DFT results

Formula	Symmetry	Case	Functional	Remark	Result
NiAgCu2In2(11-20) surface	P3m1	8.8 Å thick layer	hybrid DFT (HSE06)	-	calculated E_gap 0.00 eV
Sc6In2N	Fm-3m	neutral vacant In site, 36-atom cell, chemical potentials of the pure elements	r2SCAN+D3(BJ)-ATM	-	E_f 4.17 eV
Nb2Ru6B(111) surface	Fm-3m	4.5 Å thick layer	r2SCAN+D3(BJ)-ATM	-	density of electronic states g(E) within roughly 0.2 eV on either side of the Fermi level 1.266 states/eV per atom
B2 RhAl	Pm-3m	-	DFT (r2SCAN)	-	bulk elastic modulus 216 GPa
MgSc4C2S	P-6m2	(11-20) surface, 8.4 Å film	DFT (r2SCAN)	-	work function φ 3.20 eV
SnGe5	P-3m1	neutral native Sn interstitial, 36-site supercell, μ_Sn at the Sn-rich limit	DFT-PBEsol	doubtful: the cell, or its vacuum, may be too small for this result	E_f 1.06 eV
ScFe2Pt9	P4/mmm	-	hybrid DFT (HSE06)	not the ground state	ΔHf -0.72 eV atom⁻¹
Sc2PdSi2	P4/mbm	-	DFT (LDA)	-	density of electronic states g(E) within roughly 0.2 eV on either side of the Fermi level 0.593 states/eV per atom
TiAu4(101) surface	I4/m	16.9 Å thick layer	DFT-PBEsol	-	work function φ 5.15 eV
Nb4Mn3Fe	Pmmm	neutral antisite Nb on the Mn sublattice (site 2 of 2), 32-atom supercell	DFT-PBEsol	-	average outward breathing displacement of the defect's nearest neighbours 0.043 Å; largest displacement magnitude among host-lattice atoms 0.047 Å
Sn5TeSe5	P-1	S replacing Se (site 1 of 3), on 1 of 15 sublattice sites	r2SCAN+D3(BJ)-ATM	-	density of electronic states g(E) within roughly 0.4 eV on either side of the Fermi level 0.390 states/eV per atom
ScAg8(110) surface	I4/mmm	18.3 Å thick layer	r2SCAN+SOC	-	γ_surf 0.95 J/m2
chromium (Cr)	Pm-3n	substitutional Sb (14-fold site), on 1 of 32 sublattice sites	rev-vdW-DF2	-	density of electronic states g(E) within roughly 0.4 eV on either side of the Fermi level 0.901 states/eV per atom
ordered Sc0.75Ga0.25N	C2/m	neutral vacant N site (next to 1 Ga and 5 Sc), 32-atom cell, chemical potentials of the pure elements	DFT (r2SCAN)	-	E_f 3.75 eV
Zr7C3N4	Cm	Si replacing C (site 2 of 3), on 1 of 9 sublattice sites	r2SCAN+SOC	doubtful: it includes the strain energy of another functional's geometry	ΔE_sub 3.59 eV
Ni6GeTe2	I4mm	Se replacing Te (8-fold site), on 1 of 8 sublattice sites	DFT (r2SCAN)	-	ΔE_sub -0.15 eV
PtSbSe	Pmn21	-	r2SCAN+SOC	-	calculated E_gap 0.00 eV
Sc2IrCo(110) surface	Fm-3m	11.1 Å thick layer	BEEF-vdW	-	net spin moment 0.11 Bohr magnetons per atom
V4Rh5(100) surface	I4/mmm	8.0 Å thick layer	HSE12	-	density of electronic states g(E) within roughly 0.2 eV on either side of the Fermi level 0.777 states/eV per atom
TiMo3STe7	Pm	Br substituting for Te (site 1 of 7), 1 in 14	hybrid DFT (HSE06)	-	density of electronic states g(E) within roughly 0.4 eV on either side of the Fermi level 0.401 states/eV per atom
RhPdZnGa(110) surface	F-43m	12.7 Å thick layer	DFT (r2SCAN)	-	nearest-neighbor distance averaged over all atoms 2.560 Å; geometric slab thickness excluding atomic radii 10.98 Å; closest atom–atom distance 2.490 Å
Fe3Pd5(110) surface	P4/mmm	7.6 Å thick layer	hybrid DFT (HSE06)	-	work function φ 4.50 eV
ZrCo4Ge6(100) surface	I-42m	9.2 Å thick layer	DFT-PBEsol	-	work function φ 4.55 eV
V6IrAu	Pm-3	neutral B interstitial, 32-atom cell	DFT (r2SCAN)	-	density of electronic states g(E) within roughly 0.4 eV on either side of the Fermi level 0.974 states/eV per atom